Calculated properties

[r2SCAN on HSE06 geometries] β-Ga2O3 [C2/m], Fe on Ga's site next to In on Ga's site, charge +1, spin 2, on the Ga site with 6 O at a mean 2.00 Å and the Ga site with 6 O at a mean 2.00 Å, about C1 symmetry, nucleus: O with 3 Ga at 1.86 to 2.07 Å and 1 Fe at 2.10 Å, 2.1 Å from the atom with the most spin (remark: the ground state is unsure): nuclear quadrupole coupling constant of ¹⁷O = -2.33 MHz, atomic spin population (Voronoi partitioning) = 0.106 electrons